Mo2NiPt (Pmmn) by DFT-r2SCAN => average interband dielectric loss factor ε″ over the 800–2500 nm band 50
TaIrPd2 (Amm2, #38) by DFT-r2SCAN => imaginary part of the dielectric constant due to interband transitions at 0.5 eV 33, imaginary part of the dielectric constant due to interband transitions at 0.75 eV 34, imaginary part of the dielectric constant due to interband transitions at 1 eV 31, imaginary part of the dielectric constant due to interband transitions at 1.25 eV 29, imaginary part of the dielectric constant due to interband transitions at 1.5 eV 32, imaginary part of the dielectric constant due to interband transitions at 2 eV 32
SrPb2S3 (Immm, #71) by r2SCAN+rVV10 => number of electrons in occupied 6s states per Pb atom 1.9, centroid of the occupied Pb 6s PDOS (E_VBM = 0) -7.01 eV, number of electrons in occupied 6p states per Pb atom 1.5, number of electrons in occupied 3p states per S atom 4.9, centroid of the occupied S 3p PDOS (E_VBM = 0) -2.21 eV
Zr2Ag3Al2 (Cmmm, #65) by DFT-r2SCAN => Drude plasma frequency 3.60 eV, Fermi velocity vF (rms) 4.63 ×10⁵ m/s, ρ0 × λ 19.0 ×10⁻¹⁶ Ω m², plasma frequency along the direction where it is lowest 2.56 eV, largest principal plasma frequency 4.14 eV, best-axis ρλ 14.5 ×10⁻¹⁶ Ω m²
TiGaSb (P4/nmm, #129) by DFT-r2SCAN => Ga–Ga nearest-neighbor distance 2.67 Å, Ti–Sb nearest-neighbor distance 2.79 Å
Rb2Ag2BaI6 (C2/m, #12) by r2SCAN+rVV10 => average Rb Bader charge 0.85 e, average Ag Bader charge 0.33 e, average Ba Bader charge 1.50 e, average I Bader charge -0.64 e
TiMoBi (Cmcm, #63) by r2SCAN+rVV10 => Ti–Mo nearest-neighbor distance 2.73 Å, Ti–Bi nearest-neighbor distance 2.99 Å
KAgHgSe2 (C2/m, #12) by r2SCAN+rVV10 => ΔHf -0.58 eV per atom